First-principles data

When Bi2Sb4Se4Te5 in Cm is calculated with r2SCAN+D3(BJ), the cell volume per atom is 31 Å3/atom.
When a neutral Hf-on-Ti antisite in HfTiMnRh in P4mm (32-atom cell, from the pure elements) is calculated with GGA-PBEsol, the defect formation energy is 0.2 eV.
When a freestanding sheet of YBiO<sub>2</sub>I<sub>2</sub> in P4mm (1-layer) is calculated with DFT-LDA, the cleaving energy is 0.2 J/m^2.
When Zr<sub>2</sub>Fe<sub>3</sub>Si in P6<sub>3</sub>/mmc is calculated with HISS, the calculated VBM–CBM gap is 0.0 eV.
When the (100) facet of HfTi<sub>2</sub>O in Cmmm (film thickness 6.9 Å) is calculated with r²SCAN, the calculated VBM–CBM gap is 0.0 eV.
We ran GGA-PBEsol on the (110) facet of Sc<sub>2</sub>PdAu in P4/mmm (film thickness 7.0 Å) and found that its WF is 3.5 eV.
We ran HSE on CsLaTe2 in R3m and found that its formation energy from the elements is -1.7 eV atom⁻¹.
We ran BEEF-vdW on Pb substituting for Sb in SnSb3 in R-3m (1 in 24) (remark: doubtful: it includes the strain energy of another functional's geometry) and found that its substitutional energy is 0.5 eV.
When a Bi-for-Au substitution in Pd<sub>2</sub>AuSe<sub>3</sub> in P-3m1 (1 out of 6) is calculated with HSE, the near-Fermi-level density of states (DOS, window half-width ≈ 0.4 eV) is 0.150 states/eV per atom.
We ran optB88-vdW on Hf<sub>4</sub>InGaN<sub>2</sub> in P-6m2 and found that its near-Fermi-level density of states (DOS, window half-width ≈ 0.2 eV) is 0.302 states/eV per atom.
When a Bi-for-Sn substitution in perovskite CdSnO<sub>3</sub> (1 out of 8) is calculated with DFT-LDA (remark: doubtful: it includes the strain energy of another functional's geometry), the substitutional energy is 3.0 eV.
When ordered Hf<sub>0.5</sub>Zr<sub>1.5</sub>S<sub>3</sub> in C2/m is calculated with SevenNet-l3i5 (machine-learned potential) (remark: without LO-TO splitting), the highest optical phonon frequency at Γ is 356 cm^-1.